r2SCAN ΔSCF run on h-BN (P63/mmc), B on N's site next to N on B's site, at the measured lattice, charge 0, atom: B with 2 N at 1.34 to 1.44 Å and 1 B at 1.67 Å, 1.1 Å from the defect (remark: such values missed their lab check, which had only other elements) finished: core-level B 1s binding-energy shift (relative to the perfect crystal) = -1.73 eV, initial-state part of the B 1s shift (relative to the perfect crystal) = -1.45 eV, final-state (screening) part of the B 1s shift (relative to the perfect crystal) = -0.28 eV
PBEsol ΔSCF on r2SCAN geometries run on 4H-SiC (P6_3mc, No. 186), B_C–Mg_Si pair, 4H polytype, charge -1, on the C site with 4 Si at 1.89 Å and the Si site with 4 C at 1.89 to 1.90 Å, atom: B with 3 Si at 1.91 to 1.92 Å and 1 Mg at 2.31 Å, part of the defect (remark: such values missed their lab check, which had only other elements; less sure, as charge may have moved towards the hole) finished: core-level B 1s binding-energy shift (relative to B on Si's site at charge -1) = -2.12 eV